| Compound | Case | Method | Remark | Etch product desorption energy [eV] |
|---|---|---|---|---|
| β-ZrF4(100) with one added ZrF4 unit | reaction Zr(C2H5)* + 3 F* → ZrF3(C2H5)(g) at the added Zr atom (originally bonded to 6 F), 1.54 nm² cell | ωB97M-V//r²SCAN+rVV10 | not checked against measurements | 2.37 |
| fluorinated wurtzite ZnO(10-10), with 11.9 F per nm² | reaction Zn(CH3COO)2* → Zn vacancy + Zn(CH3COO)2(g) at a top Zn atom (originally bonded to 4 F and 1 O), 1.34 nm² cell | RPBE//r²SCAN+rVV10 | not checked against measurements; the surface is metastable, as it has a lower form | 1.09 |
| fluorinated β-Ga₂O₃(010) with 11.6 F/nm² | reaction Ga(CH3)* + 2 F* → Ga vacancy + GaF2(CH3)(g) at a top Ga atom (originally bonded to 3 F and 2 O), 1.37 nm² slab cell | r²SCAN+rVV10 | not checked against measurements; the surface is metastable, as it has a lower form | 4.47 |
| fluorine-terminated m-ZrO₂(1̄11) with a F surface density of 18.0 nm⁻² | reaction Zr(NH3)2* + 4 F* → Zr vacancy + ZrF4(NH3)2(g) at a top Zr atom (originally bonded to already come out onto the surface, 6.4 Å from its site, and has 6 F), rebuilt surface, 1.33 nm² simulation cell | ωB97M-V//r²SCAN+rVV10 | not checked against measurements; includes a rearrangement of the surface; the surface has many rebuilt forms, and lower ones may exist; the surface is metastable, as it has a lower form | 3.57 |
| amorphous HfO2 with 6.7 F per nm² | reaction Hf(OCH3)2* + 2 F* → Hf vacancy + HfF2(OCH3)2(g) at a top Hf atom (originally bonded to 5 F and 1 O), 1.19 nm² cell | ωB97M-V//r²SCAN+rVV10 | not checked against measurements; one patch of a glass that a learned potential made; the surface is metastable, as it has a lower form | 5.23 |
| (100)-oriented HfF₄ surface | reaction HfI2* + 2 F* → Hf vacancy + HfF2I2(g) at a top Hf atom (originally bonded to 6 F), 1.52 nm² slab cell | RPBE//r²SCAN+rVV10 | not checked against measurements; a state may be metastable | -0.14 |
| (011̄2)-oriented InF₃ surface | reaction In(hfac)3* → In vacancy + In(hfac)3(g) at a top In atom (originally bonded to 6 F), 1.17 nm² slab cell | HSE06-D3(BJ)//r²SCAN+rVV10 | not checked against measurements; a state may be metastable; crowded by its periodic images | 1.97 |
| clean In₂O₃(111) slab with the bixbyite structure | reaction InCl3(THF)* + 3 H* (on O) → In vacancy holding 3 H + InCl3(THF)(g) at a top In atom (originally bonded to 5 O), 1.78 nm² slab cell | rev-vdW-DF2//r²SCAN+rVV10 | not checked against measurements; a state may be metastable; the last uptake includes an O atom's return to its site | 2.35 |